Calculated properties

Sr3Zn4Ga4 (Immm) by r2SCAN -> formation energy -0.42 eV per atom
Ca3 Hg1 N1 (Pm-3m, #221) by r2SCAN -> formation energy -0.79 eV per atom
Cu2S (P43212) by HSE06 -> formation energy -0.28 eV per atom [experiment: Cu2S (phase not stated): formation enthalpy = -79.5 kJ/mol (298 K)]
Hf2ZrGaN (Cmcm) by r²SCAN+rVV10 -> formation energy -1.19 eV per atom
K2BaNb2O7 (I4/mmm) by r2SCAN -> formation energy -2.88 eV per atom
LaPt3As (P4/nmm) by r2SCAN -> formation energy -1.00 eV per atom
Sr3Al2O6 (I4/mmm) by HSE06 -> formation energy -2.98 eV per atom [experiment: Sr3Al2O6 (Pa-3): formation enthalpy = -3.3398 eV/atom (298 K)]
Ba6 Mo3 O18 Te1 (R3, #146) by HSE06 -> formation energy -2.43 eV per atom
NaCu3O2 (Ibam) by HSE06 -> formation energy -0.74 eV per atom
La2MgO2Se2 (P42/nmc) by r2SCAN -> formation energy -2.85 eV per atom
Bi2 K1 Sr1 (P4/mmm, #123) by r²SCAN+rVV10 -> formation energy -0.72 eV per atom
Ga1 O6 Y3 (P-1, #2), no spin by r2SCAN -> formation energy -3.33 eV per atom
SrLa2WO7 (P21/c) by r2SCAN -> formation energy -3.28 eV per atom
Ac3P2S (Immm) by r2SCAN -> formation energy -2.00 eV per atom
Eu11 Sb12 Zn6 (C2/m, #12) by r²SCAN+rVV10 -> formation energy -0.97 eV per atom
Rh2 Si1 Y2 (Immm, #71) by r2SCAN -> formation energy -0.97 eV per atom